We ran DFT-HSE06 on monoclinic B3As2P [Cc, no. 9] and found that its calculated E_gap is 1.83 eV. We ran r2SCAN+rVV10 on the (0001) face of rhombohedral ZrOSe [R-3m, no. 166] and found that its E_vac − E_VBM is 6.38 eV. When Sc8InSe3S9 [P-3m1] is calculated with DFT-r2SCAN, the calculated density is 3.25 g/cm3, the E_compound − E_competing phases is 85 meV/atom, the cohesive energy is 5.23 eV atom⁻¹ and the DOS at EF is 0.31 per eV per atom. We ran DFT-r2SCAN on triclinic Li2GdScNb20O32 [P1, no. 1] and found that its formation energy per atom is -2.55 eV atom⁻¹. When cubic TlPb15Te16 [Im-3m, no. 229] is calculated with DFT-r2SCAN, the calculated density is 7.98 g/cm3, the E_compound − E_competing phases is 9 meV/atom, the cohesive energy is 3.00 eV atom⁻¹ and the DOS at EF is 0.22 per eV per atom. When orthorhombic NiPtGe2 [Pmn2_1, no. 31] is calculated with DFT-r2SCAN, the volume is 15.0 Å^3/atom. When trigonal Ti6Ru8Sb3 [P3m1, no. 156] is calculated with DFT-r2SCAN, the volume is 15.6 Å^3/atom. We ran DFT-HSE06 on hexagonal Cs2MgAuAs [P6_3/mmc, no. 194] and found that its calculated direct band gap is 1.20 eV and its calculated electronic band gap Eg with SOC included is 1.09 eV. We ran DFT-r2SCAN on the (110) face of CuInSnS4 thiospinel [Imma, no. 74] and found that its surface energy γ is 0.39 J m-2. When RhPt2Si6 [Immm] is calculated with DFT-r2SCAN, the volume is 15.6 Å^3/atom. When trigonal ZrTaBe2Si2 [P-3m1, no. 164] is calculated with DFT-r2SCAN, the bulk elastic modulus is 166 GPa. We ran DFT-r2SCAN on NdZnPO [R-3m] and found that its calculated density is 5.99 g/cm3 and its E_compound − E_competing phases is -93 meV/atom.